mBJ gives orthorhombic NbTaAl$_2$O$_8$ (space group Imm2) a mean electron effective mass of 2.48 electron masses.

r²SCAN+D3(BJ) gives Sr2SnO4 (space group Cmce) (at 10 GPa) a volume of 13.8 Å³ per atom.

PBEsol+DMFT predicts that TiAuIn (space group F-43m) (+1% biaxial strain in the (001) plane) has a largest lasting moment of a d shell in the paramagnet of 0.000 μB and a largest instantaneous moment of a d shell of 1.666 μB.

r2SCAN gives cubic ZnAgPd$_2$ (space group Fm-3m) a formation energy of -0.33 eV per atom.

PET-OMAD-S (machine-learned potential) gives Ru2Ge (space group P-62m) a lowest optical phonon at the zone centre (negative if imaginary) of 69.68 cm⁻¹.

GFN1-xTB (tight binding) gives trigonal SbB$_3$P$_2$As$_2$ (space group P3m1) a calculated band gap of 0.00 eV.

SevenNet-l3i5 (machine-learned potential) predicts that cubic Ag$_3$V (space group Pm-3m) has a lowest optical phonon at the zone centre (negative if imaginary) of 93.33 cm⁻¹.

PBEsol predicts that monoclinic Al$_3$InN$_3$As (space group Pm) (at 4 GPa) has a volume of 13.7 Å³ per atom.